isoferroplatinum (Pt3Fe)
functional: PW91
remark: not the ground state
Debye temperature from elastic wave velocities: 281.6 K

MgZnO2 [P3m1], +1% uniaxial strain along [0001]
functional: PET-OMat-S+D3(BJ) (machine-learned potential)
mean atomic volume: 12.1 Å³ per atom

Ga2AlP2As [Imm2, orthorhombic]
functional: GFN1-xTB (tight binding)
remark: without LO-TO splitting
highest optical phonon frequency at Γ: 393 cm-1

Ta2MoCN2 [Amm2, orthorhombic], +2.4% shear strain between [001] and [100]
functional: DFT (r2SCAN)
density of states within about 0.2 eV of the Fermi energy: 0.166 states/eV per atom
E_strain: 3.659 meV atom⁻¹
tangential stress: 4.272 GPa

Cd3HgS3Se [P3m1, trigonal]
functional: DFT (PBEsol)
unit cell dimension a: 4.176 Å
cell length c: 13.60 Å
ρ: 5.763 g/cm3
average nearest-neighbor distance: 2.538 Å

PbGe2C [P3m1, trigonal], at 2 GPa
functional: DFT (r2SCAN)
calculated bandgap: 0.00 eV

Ba2Zn3O5 [Immm], at 4 GPa
functional: PET-OMat-S (machine-learned potential)
mean atomic volume: 14.3 Å³ per atom

CaF2-type CoSi2, +1.2% uniaxial strain along [111]
functional: DFT-LDA
remark: without LO-TO splitting
highest optical phonon frequency at Γ: 347 cm-1

ordered GaP0.875As0.125 [F-43m, cubic], +1.5% biaxial strain in the (111) plane
functional: GFN1-xTB (tight binding)
E_strain: 4.430 meV atom⁻¹
average of the two in-plane principal stresses (tension taken as positive): 2.060 GPa

rock-salt PbSe
functional: rSCAN
bulk modulus K: 52 GPa
experiment: bulk modulus 50 GPa

Bi3Se4Br [C2/m, monoclinic], -0.8% uniaxial strain along [010]
functional: SevenNet-l3i5+D3(BJ) (machine-learned potential)
E_strain: 0.266 meV atom⁻¹
uniaxial normal stress (compression negative): -0.378 GPa

Al3PAs2 [P3m1, trigonal], +1% biaxial strain in the (11-20) plane
functional: GFN1-xTB (tight binding)
E_strain: 1.718 meV atom⁻¹
average of the two in-plane principal stresses (tension taken as positive): 1.268 GPa

Ca3Cu2O4Cl2 [I4/mmm], -1.2% uniaxial strain along [001]
functional: DFT (r2SCAN)
density of states within about 0.4 eV of the Fermi energy: 0.138 states/eV per atom
E_strain: 0.286 meV atom⁻¹
uniaxial normal stress (compression negative): -0.585 GPa

CrV4N5 [R-3m, rhombohedral], at 8 GPa
functional: SevenNet-0 (machine-learned potential)
remark: doubtful: it relaxed to a cell whose proportions differ from the given one's by over 8%
mean atomic volume: 8.5 Å³ per atom

AlB2As3 [P3m1, trigonal], +1.6% biaxial strain in the (0001) plane
functional: rVV10
out-of-plane strain ε_⊥ for the (0001) orientation: -0.503 %

Cs3BrI2 [C2/m, monoclinic]
functional: TPSS
calculated minimum vertical band gap: 4.374 eV